Calculated properties

Calculations on a V_Ga^{0} center (site 1 of 3) in monoclinic ordered In0.625Ga0.375As in Pm, no. 6 (32 atoms per supercell, pure elements as reference) with r2SCAN meta-GGA (remark: doubtful) yield a defect formation energy of 3.55 eV. Calculations on a V_Al^{0} center (next to 8 Al, 2 Mo and 2 Ta) in orthorhombic TaNbMoAl9 in Fmm2, no. 42 (36 atoms per supercell, pure elements as reference) with r2SCAN+SOC (remark: doubtful: it includes the strain energy of another functional's geometry) yield a defect formation energy of 1.34 eV. With GAM, we obtain for a W_i^{0} center in trigonal NbWIrO9 in P3, no. 143 (36 atoms per supercell, pure elements as reference) (remark: doubtful: it includes the strain energy of another functional's geometry) a defect formation energy of -5.92 eV. With r2SCAN meta-GGA, we obtain for a V_As^{0} center in tetragonal ordered InAs0.25Sb0.75 in I-42m, no. 121 (32 atoms per supercell, pure elements as reference) (remark: doubtful) a defect formation energy of 2.63 eV. Calculations on a V_Hf^{0} center (14-fold site) in trigonal Hf6FeGe2 in P31m, no. 157 (27 atoms per supercell, pure elements as reference) with PET-OMat-S (machine-learned potential) yield a defect formation energy of 2.23 eV. Calculations on a Pb_i^{0} center in trigonal Ba3Ti2PbO9 in P-3m1, no. 164 (30 atoms per supercell, pure elements as reference) with r2SCAN+rVV10 yield a defect formation energy of 6.55 eV. With HSE06 hybrid DFT, we obtain for a Ga_Pd^{0} center in rhombohedral CaRuPd2Ga4 in R-3m, no. 166 (32 atoms per supercell, pure elements as reference) (remark: doubtful: it includes the strain energy of another functional's geometry) a defect formation energy of 1.10 eV. Calculations on a V_Fr^{0} center in tetragonal FrRb3Se2 in P-4m2, no. 115 (24 atoms per supercell, pure elements as reference) with DFT (PBEsol) yield a defect formation energy of 2.39 eV.